First-principles data

compound  space group  functional  result
Rb2YOsO6  Fm-3m  r²SCAN  Drude plasma frequency 1.80 eV; square root of the mean-square Fermi velocity 2.20 ×10⁵ m/s; ρ_0λ product 35.8 ×10⁻¹⁶ Ω m²
Sc2Ir5Sn  Pbam  r²SCAN  Drude plasma frequency 2.94 eV; square root of the mean-square Fermi velocity 3.59 ×10⁵ m/s; ρ_0λ product 22.2 ×10⁻¹⁶ Ω m²; smallest intraband plasma frequency 2.42 eV; maximum Drude plasma frequency 3.43 eV; ρ × λ (best axis) 17.1 ×10⁻¹⁶ Ω m²
Ag4Au2Ga  Cmmm  r²SCAN  Drude plasma frequency 5.94 eV; square root of the mean-square Fermi velocity 9.81 ×10⁵ m/s; ρ_0λ product 14.5 ×10⁻¹⁶ Ω m²; smallest intraband plasma frequency 4.70 eV; maximum Drude plasma frequency 6.76 eV; ρ × λ (best axis) 11.6 ×10⁻¹⁶ Ω m²
Sc2Pd3Ga2  C2/m  r²SCAN  Drude plasma frequency 3.90 eV; square root of the mean-square Fermi velocity 4.45 ×10⁵ m/s; ρ_0λ product 15.8 ×10⁻¹⁶ Ω m²; smallest intraband plasma frequency 3.60 eV; maximum Drude plasma frequency 4.11 eV; ρ × λ (best axis) 14.9 ×10⁻¹⁶ Ω m²
AlTa2Te4  P2_1/c  r2SCAN+rVV10  Drude plasma frequency 1.78 eV; square root of the mean-square Fermi velocity 2.77 ×10⁵ m/s; ρ_0λ product 45.7 ×10⁻¹⁶ Ω m²; smallest intraband plasma frequency 0.52 eV; maximum Drude plasma frequency 2.59 eV; ρ × λ (best axis) 21.7 ×10⁻¹⁶ Ω m²
LaPtP  I4_1md  r²SCAN  Drude plasma frequency 2.51 eV; square root of the mean-square Fermi velocity 3.54 ×10⁵ m/s; ρ_0λ product 30.5 ×10⁻¹⁶ Ω m²; smallest intraband plasma frequency 1.85 eV; maximum Drude plasma frequency 2.78 eV; ρ × λ (best axis) 24.5 ×10⁻¹⁶ Ω m²
La8RhPd2  C2/m  r²SCAN  Drude plasma frequency 2.08 eV; square root of the mean-square Fermi velocity 2.43 ×10⁵ m/s; ρ_0λ product 29.7 ×10⁻¹⁶ Ω m²; smallest intraband plasma frequency 1.77 eV; maximum Drude plasma frequency 2.35 eV; ρ × λ (best axis) 24.4 ×10⁻¹⁶ Ω m²
Ag6ZnAl  P4/mmm  r²SCAN  Drude plasma frequency 7.98 eV; square root of the mean-square Fermi velocity 12.1 ×10⁵ m/s; ρ_0λ product 9.55 ×10⁻¹⁶ Ω m²; smallest intraband plasma frequency 7.88 eV; maximum Drude plasma frequency 8.04 eV; ρ × λ (best axis) 9.33 ×10⁻¹⁶ Ω m²
Sc5InAl2  I4/mcm  r²SCAN  Drude plasma frequency 1.92 eV; square root of the mean-square Fermi velocity 2.12 ×10⁵ m/s; ρ_0λ product 30.8 ×10⁻¹⁶ Ω m²; smallest intraband plasma frequency 1.80 eV; maximum Drude plasma frequency 1.99 eV; ρ × λ (best axis) 28.7 ×10⁻¹⁶ Ω m²
Ti3SnC2 MAX phase  P63/mmc  r²SCAN  Drude plasma frequency 4.03 eV; square root of the mean-square Fermi velocity 4.89 ×10⁵ m/s; ρ_0λ product 16.5 ×10⁻¹⁶ Ω m²; smallest intraband plasma frequency 3.57 eV; maximum Drude plasma frequency 4.24 eV; ρ × λ (best axis) 15.3 ×10⁻¹⁶ Ω m²
Ba2Pt6SnSb  C2/m  r²SCAN  Drude plasma frequency 3.13 eV; square root of the mean-square Fermi velocity 5.00 ×10⁵ m/s; ρ_0λ product 27.1 ×10⁻¹⁶ Ω m²; smallest intraband plasma frequency 2.33 eV; maximum Drude plasma frequency 3.51 eV; ρ × λ (best axis) 22.3 ×10⁻¹⁶ Ω m²
KV2Br6  C2/m  r2SCAN+U+rVV10  Drude plasma frequency 0.39 eV; square root of the mean-square Fermi velocity 0.76 ×10⁵ m/s; ρ_0λ product 274 ×10⁻¹⁶ Ω m²; smallest intraband plasma frequency 0.14 eV; maximum Drude plasma frequency 0.56 eV; ρ × λ (best axis) 136 ×10⁻¹⁶ Ω m²